hexagonal NdAgPb (space group P6₃mc), p-type conduction | r2SCAN+SOC (remark: The undoped crystal's own electrons and holes change the coefficient by 10 μV/K or more up to 10²⁰ per cm³ at 300 K, up to 10²⁰ at 600 K and up to 10²⁰ at 900 K, and the second set's often at heavier doping and lower temperature too. Those values, of which some even have their sign reversed, hang on the overlap, and on giving electrons and holes the same relaxation time. r2SCAN can close a real gap. In the DFT code and without spin-orbit coupling, HSE06 gives these bands no gap) | Seebeck coefficient at 300 K (doping 1e+18 per cm³): -21 μV/K | Seebeck coefficient at 300 K (doping 1e+19 per cm³): -21 μV/K | Seebeck coefficient at 300 K (doping 1e+20 per cm³): -19 μV/K | Seebeck coefficient at 300 K (doping 1e+21 per cm³): 13 μV/K
tetragonal CaB₂C₂ (space group I4/mcm) | r²SCAN | electronic permittivity: 12.2 | ionic permittivity: 6.57 | refractive index: 3.50 | birefringence: 0.865 | reflectance below the gap: 0.308 | electronic polarisability: 9.95 Å³ per formula unit
orthorhombic RuS₂ (space group Pnnm) | r²SCAN | rms displacement at 298 K (Ru, a): 0.049 Å | rms displacement at 298 K (Ru, b): 0.047 Å | rms displacement at 298 K (Ru, c): 0.051 Å | rms displacement at 298 K (S, a): 0.058 Å | rms displacement at 298 K (S, b): 0.055 Å | rms displacement at 298 K (S, c): 0.058 Å
Ba3In2P4 (space group C2/c) | HSE06+SOC | undoped conductivity over relaxation time (best conducting, 900 K): 0.00012 ×10¹⁸ per Ω m s | undoped conductivity over relaxation time (second, 900 K): 7.6e-05 ×10¹⁸ per Ω m s | undoped conductivity over relaxation time (third, 900 K): 6.3e-05 ×10¹⁸ per Ω m s
rhombohedral Ba₂CdB₆O₁₂ (space group R-3) | r²SCAN | energy above hull: 0.0 meV/atom | cohesive energy: 6.34 eV/atom | density: 4.18 g/cm³
hexagonal Ga₅O₇(OH) (space group P6₃mc) | r²SCAN | largest longitudinal e: 0.42 C/m² | largest longitudinal d: 2.9 pC/N | largest shear d: 7.2 pC/N | size of hydrostatic d: 0.9 pC/N | largest longitudinal g: 28.4 mV m/N | largest thickness coupling k2: 0.6 %
La4N2Te2Se (space group C2/m) | r2SCAN and r2SCAN+rVV10 | static dielectric constant: 20.2
monoclinic Zn₃Mo₂O₉ (space group P2₁/m) | r²SCAN | strongest Raman line: 966 cm-1 | strongest Raman line percent of area: 25 | strongest Raman line efficiency: 270 ×10⁻⁹ per cm per sr | total Raman efficiency: 1100 ×10⁻⁹ per cm per sr | mean electronic permittivity: 3.49